Computed values

With HSE06, we obtain for the Al$_{\mathrm{Pt}}$ defect in PdPt$_6$Ca$_3$B$_2$ (space group C2/m) (1 in every 18 substituted) an energy of substitution of 0.56 eV.